Simulation summary

With HISS, we obtain for the (10-10) surface of Ga5AlN3As3 (P31m) (10.7 Å film) a calculated band gap of 0.95 eV.
Calculations on Sr₅Au₄Ge (#123) with GGA-PBEsol yield a bulk modulus of 44 GPa.
Calculations on CaCu5-type LaNi₅ (#191) with GGA-PBEsol yield a spin polarisation near the Fermi level of -24.63 % and a largest spin moment on one atom of 0.315 μB.
Calculations on a (010) slab of MgNiSi (#62) (d_slab = 11.9 Å) with GGA-PBEsol yield a density of states within about 0.2 eV of the Fermi level of 0.419 states/eV per atom.
Calculations on Mn₂TiSe₄ (#8) with PET-OMat-S (machine-learned potential) yield a bulk modulus of 36 GPa.
With HSE06 hybrid DFT, we obtain for a (101̄1) slab of Mg₇In₂ (#162) (d_slab = 8.1 Å) a density of states within about 0.2 eV of the Fermi level of 0.344 states/eV per atom.
With r2SCAN meta-GGA, we obtain for a (100) slab of CsO₂Cl (#63) (d_slab = 6.5 Å) an electron affinity of 1.61 eV.
Calculations on Ag9Cu (P4/m) with MACE-MPA-0 (machine-learned potential) (remark: without LO-TO splitting) yield a highest zone-center phonon frequency of 151 cm-1.